Calculated properties

1. α-quartz SiO2 in P3221, interstitial Cu, charge +2, spin 1/2, about C1 symmetry, nucleus: O with 2 Si at 1.63 to 1.67 Å, 2.4 Å from the atom with the most spin: DD-PBE0 on HSE06 geometries isotropic hyperfine interaction with the oxygen-17 nucleus -10.5 MHz, uniaxial hyperfine constant b of the oxygen-17 nucleus (A∥ = a + 2b) -2.41 MHz, N↑ − N↓ in the atom's Voronoi cell 0.009 electrons